Simulation summary

According to HSE06 on r2SCAN geometries, a Ga atom (bonded to 4 O at 1.79 to 1.89 Å) (the lower in coupling of 2 such) in amorphous ternary oxide containing gallium and zinc in a mole ratio of 5 to 1 (non-defective cell, melt-quench realization 8) (remark: such values missed their lab check; a learned potential made the glass; the sign means little, as η is near 1) has a C_Q (e²qQ/h) of ⁷¹Ga of -20.8 MHz.
At the LAK on r2SCAN geometries level, a Ga atom (bonded to 4 O; 3.32 Å from the defect) at an O vacancy with two H 3.4 and 5.8 Å away (charge +2; as one H on metal and a hydroxyl; the missing O was bonded to 2 Ga and 1 Zn; the metals nearest to the vacant site are Ga at 1.7 Å, Ga at 2.0 Å, Zn at 2.2 Å, Ga at 3.3 Å and Zn at 3.4 Å) in amorphous ternary oxide containing gallium and zinc in a mole ratio of 2 to 1 (remark: such values missed their lab check; a learned potential made the glass; includes a lasting rearrangement of the glass) shows a C_Q (e²qQ/h) of ⁷¹Ga of 17.4 MHz.